Calculated properties

SrY2Ga2 in P4/mbm
functional: r2SCAN meta-GGA
Ga-site V_zz: -5.16 ×10²¹ V/m²
quadrupole asymmetry parameter for gallium: 0.56
magnitude of the Ga quadrupole coupling constant: 21.3 MHz
highest ν_NQR(Ga): 11.2 MHz

ZrCoGe in P4/nmm
functional: r²SCAN with spin–orbit coupling
magnetic anisotropy energy density: 0.019 MJ/m³
magnetocrystalline anisotropy energy: 0.0057 meV per magnetic atom